According to r²SCAN with a full core hole, an O atom (neighbours Zn at 1.96 Å (which has 4 O), Zn at 2.01 Å (4 O), Zn at 2.02 Å (4 O), In at 2.13 Å (5 O)) in amorphous In-Zn oxide (In:Zn = 1:2) (defect-free, quenched sample 6, 1 eV broadening, energy scale calibrated to ZnO's measured peak) (remark: not checked against measurements; a learned potential made the glass) has a peak absorption cross section at the oxygen K edge (1st peak out of 2) of 1.11 Mb and a σ_peak (O K-edge, 2nd of 2 peaks) of 0.70 Mb. At the r²SCAN with a full core hole level, an O atom (neighbours Ga at 1.80 Å (which has 4 O), Zn at 1.91 Å (4 O), Ga at 1.99 Å (5 O)) in gallium zinc oxide (amorphous, 2 Ga per 1 Zn) (melt-quench model no. 3, without defects, 1 eV smearing, energy calibration from the experimental ZnO peak position) (remark: not checked against measurements; a learned potential made the glass) shows a peak absorption cross section at the oxygen K edge (1st peak out of 4) of 0.86 Mb, a σ_peak (O K-edge, 2nd of 4 peaks) of 0.83 Mb, a σ_peak (O K-edge XAS, peak 3 of 4) of 0.72 Mb and a maximum cross-section of the 4th of 4 peaks in the O K-edge absorption spectrum of 0.51 Mb.